Computed values

rSCAN gives a free-standing 2D crystal of indium(III) telluride (fixed Sb₂Te₃ cell) (remark: doubtful) a density of states within about 0.2 eV of the Fermi level of 0.279 states/eV per atom. DFT (PBEsol) gives ordered Cd₀.₇₅Zn₀.₂₅Se in #156 (-2.25% (0001) biaxial strain, out-of-plane dimension fixed) a hole mass (harmonic mean over directions) of 0.180 m_e, an energy relative to the unstrained cell of 11.49 meV/atom and a mean in-plane stress, positive in tension of -2.938 GPa.